First-principles data

* bare W(110), gain peak (mostly the rock of CH3 bonded to N) in the infrared difference spectrum (after less before, reacting groups only, field normal to the surface, 20 cm-1 line width) of the step SiMe3(NMe2) → SiMe3* + NMe2*, 1.1 nm² cell: r2SCAN+rVV10 (remark: not checked against measurements; the product may have lower forms) per-cell gain in infrared absorption intensity, given as that of one equally tall line 4.1 km/mol
* otherwise H-covered Si(110), gain peak (mostly the antisymmetric B-H stretch of BH2 bonded to two Ge) in the infrared difference spectrum (after less before, reacting groups only, field normal to the surface, 20 cm-1 line width) of the step B2H6(g) → BH3* + BH3(g) (at two bonded surface atoms (bare Ge and bare Ge)), 1.3 nm² cell: r2SCAN+rVV10 (remark: not checked against measurements; the product may have lower forms) per-cell gain in infrared absorption intensity, given as that of one equally tall line 1.4 km/mol
* Q³ α-cristobalite SiO2(101) surface (4.9 SiOH nm⁻²), gain peak (mostly the O-H stretch of hydrogen-bonded OH bonded to Si; the higher in wavenumber of 2 such) in the infrared difference spectrum (after less before, reacting groups only, field normal to the surface, 20 cm-1 line width) of the step O-Hf(C5H5)(NMe2)2* → O-HfH(C5H5)(NMe2)* + MeN=CH2 (earlier: HfCp(NMe2)3 binds at O-H and loses NMe2 as HNMe2), 1.6 nm² supercell: r2SCAN+rVV10 (remark: not checked against measurements; the product may have lower forms) per-cell gain in infrared absorption intensity, given as that of one equally tall line 220 km/mol
* bare Ru(0001) surface, gain peak (mostly the symmetric C-H stretch of CH3 bonded to Al) in the infrared difference spectrum (after less before, reacting groups only, field normal to the surface, 20 cm-1 line width) of the step AlMe2(OiPr) → AlMe(OiPr)* + Me*, 1.0 nm² supercell: r2SCAN+rVV10 (remark: not checked against measurements; the product may have lower forms) per-cell gain in infrared absorption intensity, given as that of one equally tall line 5.7 km/mol